Calculated properties

We ran LAK on r²SCAN geometries on an O atom (bonded to 3 In and 2 Ga; 3.79 Å from the defect) at an O vacancy (charge 0; the missing O was bonded to 2 In, 1 Ga and 1 Zn; nearest metals In at 2.1 Å, Zn at 2.2 Å, In at 2.3 Å, Ga at 2.4 Å and Zn at 3.3 Å) in InGaZnO$_{4}$ (amorphous) (remark: such values missed their lab check; a learned potential made the glass) and found that its nuclear quadrupole coupling constant C_Q of ¹⁷O is -2.99 MHz.